r2SCAN+rVV10 with HSE06 band edges predicts that CdTe(110) on top of Bi2S3(100) has a valence band offset ΔE_v (positive if lower in Bi2S3) of 0.806 eV and a conduction band offset ΔE_c (positive if lower in Bi2S3) of 0.471 eV. r2SCAN+rVV10 with HSE06 band edges gives FeAs2(101) on top of Mg2NF(001) a valence band offset ΔE_v (positive if lower in Mg2NF) of 1.67 eV and a conduction band offset ΔE_c (positive if lower in Mg2NF) of -0.674 eV. r2SCAN+rVV10 with HSE06 band edges predicts that CrN(100) on top of TiPtGe(100) has a valence band offset ΔE_v (positive if lower in TiPtGe) of -0.597 eV and a conduction band offset ΔE_c (positive if lower in TiPtGe) of -0.483 eV. r2SCAN+rVV10 with HSE06 band edges gives Rb2Se(110) on top of ZnO(11-20) a valence band offset ΔE_v (positive if lower in ZnO) of 1.78 eV and a conduction band offset ΔE_c (positive if lower in ZnO) of 1.89 eV.